Simulation summary

ordered Hg0.25Cd0.75S0.5Se0.5 (space group P3m1), biaxial ε_∥ = +1%, (0001) plane
functional: MACE-MPA-0 (machine-learned potential)
total energy per atom referenced to zero strain: 1.379 meV/atom
average in-plane stress (σ_xx + σ_yy)/2 (tensile > 0): 0.770 GPa